ScZrN2 in R-3m by DFT-r2SCAN => ρλ figure of merit along the worst transport axis 10.8 ×10⁻¹⁶ Ω m²
CaTi3O7 in Pnma by DFT-r2SCAN => average Bader volume of Ca 12.0 Å3, average Bader volume of Ti 7.9 Å3, average Bader volume of O 15.7 Å3
Y3AgC in Pnma by DFT-r2SCAN => principal component of the electric field gradient at the silver site -12.7 ×10²¹ V/m², electric field gradient asymmetry η at the silver nucleus 0.36, principal component of the electric field gradient at the carbon site -0.32 ×10²¹ V/m², electric field gradient asymmetry η at the carbon nucleus 0.96
La2PdGe in P21/m by DFT-r2SCAN => ε′(633 nm) 2.1, imaginary permittivity ε″ at 633 nm 17
RhPt6Zn in P4/mmm by DFT-r2SCAN => occupation n_4d per Rh atom 8.2, occupied Rh 4d band center relative to the Fermi level -2.86 eV, occupation n_5d per Pt atom 9.0, occupied Pt 5d band center relative to the Fermi level -3.51 eV, occupation n_3d per Zn atom 10, occupied Zn 3d band center relative to the Fermi level -7.29 eV
Ca4Ga3Si in Pmm2 by DFT-r2SCAN (remark: metallic, and in good metals electrons carry most of the heat) => K/G 1.52, compressional wave velocity 5.07 km/s, transverse acoustic velocity 3.00 km/s, average sound velocity 3.33 km/s, θ_D 336 K, minimum lattice thermal conductivity κ_min 0.71 W/m-K
Zr5FePt2 in Pbam by DFT-r2SCAN => unscreened Drude ħω_p 2.64 eV, lowest bare plasma energy over all polarisations 2.31 eV, first (lowest) plasmon energy 15.01 eV, solar absorptance of an opaque sample 43 %, VLT (10 nm film) 21 %, spectral extent of optical hyperbolicity 0.00 eV
Sr2YOsO6 in P21/c by DFT-r2SCAN => bulk modulus K 153 GPa
Ba6BiP3 in P21/m by r2SCAN shifted to the HSE06 gap with spin–orbit coupling => calculated absorption edge offset above E_g 0.10 eV, absorption threshold for vertical transitions at α = 10 μm⁻¹ 1.92 eV, α_direct at λ = 589 nm 13 per μm, theoretical maximum power conversion efficiency of a 0.5 μm thick solar cell from direct absorption 24.3 %
Zr4PtZn3 in Pmm2 by DFT-r2SCAN => unscreened Drude ħω_p 3.06 eV, lowest bare plasma energy over all polarisations 1.80 eV, first (lowest) plasmon energy 14.96 eV, plasmonic FOM (−Re ε/Im ε) at 633 nm 0.16, solar absorptance of an opaque sample 43 %, VLT (10 nm film) 33 %
KTaOI4 in C2 by DFT-HSE06 => calculated smallest valence-to-conduction band separation at the same k-point 1.70 eV, calculated electronic band gap E_g with SOC included 1.59 eV, calculated direct band gap with SOC 1.59 eV
ScNb5 in Cmmm by DFT-r2SCAN => mean Bader charge on scandium atoms 1.29 e, mean Bader charge on niobium atoms -0.26 e